* Zn on Hf's site near the interface of amorphous HfO2 on amorphous InGa3Zn2O8, 1.3 Å into the amorphous HfO2 from interface 2, at a site bonded to 6 O: HISS (remark: one site in one model; a metastable level in HSE06; not converged with the cell's size; the same calculation in HSE06 missed its lab check) Et − Ev (-1/-2), a-InGa3Zn2O8 1.84 eV
* defect complex of an oxygen vacancy and an added nitrogen atom near the a-Al2O3/a-InGa3Zn2O8 heterointerface, 1.1 angstroms inside the InGa3Zn2O8 (amorphous) from interface 1: HISS (remark: one site in one model; includes a wider rearrangement of the stack; the same calculation in HSE06 missed its lab check) Et − Ev (+3/+2), a-InGa3Zn2O8 2.57 eV